Simulation summary

1. MgZnO2 (P3m1), P-for-O substitution (next to 3 Mg and 1 Zn), sublattice concentration 1/18: PBE ΔE_sub 6.88 eV
2. CdZnO2 (R3m), Cl-for-O substitution (next to 3 Cd and 1 Zn), sublattice concentration 1/14: PBE ΔE_sub 1.15 eV
3. Ga4Al2P3As3 (P3m1), Si-for-P substitution (site 3 of 3), sublattice concentration 1/9: PET-OMat-S (machine-learned potential) ΔE_sub 1.61 eV
4. CdHg3Te4 (P-43m), Li-for-Cd substitution, sublattice concentration 1/4: PET-OMAD-S (machine-learned potential) ΔE_sub -0.48 eV
5. AgSnSe2 (R-3m), Ga substituting for Sn, 1 in 7: PET-OMat-S (machine-learned potential) ΔE_sub 0.09 eV
6. InGa3Te2Se2 (P3m1), Sn-for-Ga substitution (next to 1 Ga and 3 Te), sublattice concentration 1/12: PET-OMat-S+D3(BJ) (machine-learned potential) ΔE_sub 0.68 eV
7. NbMoS4 (Cm), Bi substituting for S (site 1 of 4), 1 in 24: LDA (remark: doubtful: it includes the strain energy of another functional's geometry) ΔE_sub 1.83 eV
8. Hf3TiSe8 (P2/m), As-for-Se substitution (site 3 of 4), sublattice concentration 1/16: PBE+D3(BJ) ΔE_sub 1.83 eV
9. Ga2AlN3 (I-4m2), Si-for-Al substitution, sublattice concentration 1/5: LDA (remark: doubtful: it includes the strain energy of another functional's geometry) ΔE_sub 1.98 eV
10. AlSe (P-6m2), S substituting for Se (site 2 of 2), 1 in 16: r2SCAN+rVV10 (remark: doubtful: it includes the strain energy of another functional's geometry) ΔE_sub -0.43 eV
11. Ga4Al2P5N (C2), Zn substituting for Al, 1 in 6: PBEsol ΔE_sub 1.57 eV
12. InAl2P2As (P3m1), Ge substituting for P (next to 4 Al), 1 in 8: PBE+D3 (remark: doubtful: it includes the strain energy of another functional's geometry) ΔE_sub 1.80 eV